PBEsol+D3 predicts that AgCl4 (space group C2/m) has a computed VBM–CBM gap of 0.00 eV.

mTASK predicts that BaAgAlF6 (space group P312) (at 6 GPa) has a computed VBM–CBM gap of 5.57 eV.